{"formula": "SrO-ended tetragonal SrTiO3(001) after HCl adsorption at 7.4 per nm² on the bare surface", "case": "1.21 nm² supercell", "xc": "r2SCAN+rVV10", "remark": "a rebuilt layer, which a real surface needn't reach", "mean Bader charge of lifted surface O bonded to 2 H from the added atoms, before modification [e]": -1.39, "average Bader charge after modification on lifted surface O bonded to 2 added H [e]": -1.23}
{"formula": "silver (111) surface, bare before adsorption, with 6.9 × 10¹⁴ H atoms/cm² adsorbed", "case": "0.86 nm² supercell", "xc": "r2SCAN+rVV10", "Q_Bader (mean, before modification) of surface Ag that ends up bonded to 2 added H [e]": -0.02, "⟨q_Bader⟩ after modification, surface Ag coordinated by 2 added H [e]": 0.15, "pre-modification average Ag–Ag back-bond distance (bonds that remain unbroken) at surface Ag sites that bind 2 added H [Å]": 2.881, "mean bond distance from surface Ag carrying 2 added H to its back-bonded Ag neighbours, intact bonds, after modification [Å]": 2.904}
{"formula": "14.9 F/nm² adsorbed on the initially bare 4H-SiC (11-20) surface", "case": "1.07 nm² supercell", "xc": "r2SCAN+rVV10", "remark": "a rebuilt layer, which a real surface needn't reach", "mean Bader charge of lifted surface Si bonded to 3 F from the added atoms, before modification [e]": 2.76, "average Bader charge after modification on lifted surface Si bonded to 3 added F [e]": 3.28}
{"formula": "tungsten (100) surface, bare before adsorption, with 20.0 × 10¹⁴ F atoms/cm² adsorbed", "case": "0.80 nm² supercell", "xc": "r2SCAN+rVV10", "remark": "a rebuilt layer, which a real surface needn't reach; r2SCAN+rVV10's magnetism here may be an artefact", "mean Bader charge of lifted surface W bonded to 7 F from the added atoms, before modification [e]": -0.11, "average Bader charge after modification on lifted surface W bonded to 7 added F [e]": 3.42}
{"formula": "hexagonal La2O3(0001), initially bare, with 3.3 O per nm² each replaced by 2 Br", "case": "1.20 nm² supercell", "xc": "r2SCAN+rVV10", "remark": "a rebuilt layer, which a real surface needn't reach", "Q_Bader (mean, before modification) of surface La that ends up bonded to 3 added Br [e]": 2.09, "⟨q_Bader⟩ after modification, surface La coordinated by 3 added Br [e]": 2.03, "starting mean length of the surviving La–O back bonds at surface La to which 3 added Br will be bonded [Å]": 2.597, "mean La–O back-bond length after modification, intact back bonds of surface La bonded to 3 added Br [Å]": 2.356}
{"formula": "HBr-adsorbed β-Si3N4(10-10) (4.5 molecules/nm², initially bare)", "case": "1.32 nm² supercell", "xc": "r2SCAN+rVV10", "remark": "a rebuilt layer, which a real surface needn't reach", "Q_Bader (mean, before modification) of surface Si that ends up bonded to 1 added Br [e]": 3.12, "⟨q_Bader⟩ after modification, surface Si coordinated by 1 added Br [e]": 3.10, "starting mean length of the surviving Si–N back bonds at surface Si to which 1 added Br will be bonded [Å]": 1.666, "mean Si–N back-bond length after modification, intact back bonds of surface Si bonded to 1 added Br [Å]": 1.722}
{"formula": "GaN(10-10), with one F on each top Ga and one H on each top N, after adsorbing 6.1 HF per nm²", "case": "0.99 nm² cell", "xc": "r2SCAN+rVV10", "remark": "a rebuilt layer, which a real surface needn't reach", "Q_Bader (mean, before modification) of surface Ga that ends up bonded to 1 added F [e]": 1.80, "⟨q_Bader⟩ after modification, surface Ga coordinated by 1 added F [e]": 1.90, "starting mean length of the surviving Ga–N back bonds at surface Ga to which 1 added F will be bonded [Å]": 1.939, "mean Ga–N back-bond length after modification, intact back bonds of surface Ga bonded to 1 added F [Å]": 2.002}
{"formula": "initially bare anatase TiO2(001), after adsorbing 5.5 HCl per nm²", "case": "1.28 nm² cell", "xc": "r2SCAN+rVV10", "remark": "a rebuilt layer, which a real surface needn't reach; the starting surface has a lower form", "Q_Bader (mean, before modification) of surface Ti that ends up bonded to 1 added Cl [e]": 2.29, "⟨q_Bader⟩ after modification, surface Ti coordinated by 1 added Cl [e]": 2.30, "starting mean length of the surviving Ti–O back bonds at surface Ti to which 1 added Cl will be bonded [Å]": 1.929, "mean Ti–O back-bond length after modification, intact back bonds of surface Ti bonded to 1 added Cl [Å]": 1.919}